formula  system  theory  remark  ⁷¹Ga quadrupolar coupling constant C_Q [MHz]
amorphous form of Ga₂O₃  Ga atom (bonded to 4 O; 3.29 Å from the defect) (the higher in coupling of 2 such) at interstitial H (charge -1; as H on metal; nearest metals Ga at 1.6 Å, Ga at 1.8 Å, Ga at 3.3 Å, Ga at 3.3 Å and Ga at 3.4 Å)  HSE06 on r2SCAN geometries  such values missed their lab check; a learned potential made the glass; usually not the lowest form at this charge; the sign means little, as η is near 1  27.9
amorphous indium-gallium oxide (1:5 In:Ga)  Ga atom (bonded to 5 O at 1.86 to 2.03 Å), defect-free quenched configuration #4  r2SCAN with semicore states  such values missed their lab check; a learned potential made the glass  -13.5
amorphous gallium-zinc oxide (5:1 Ga:Zn)  Ga atom (bonded to 4 O at 1.83 to 1.87 Å) (the highest in coupling of 3 such), defect-free quenched configuration #7  r2SCAN with semicore states  such values missed their lab check; a learned potential made the glass  7.3
amorphous indium-gallium oxide (1:2 In:Ga)  Ga atom (bonded to 5 O at 1.86 to 2.10 Å), defect-free quenched configuration #8  LAK on r2SCAN geometries  such values missed their lab check; a learned potential made the glass  23.8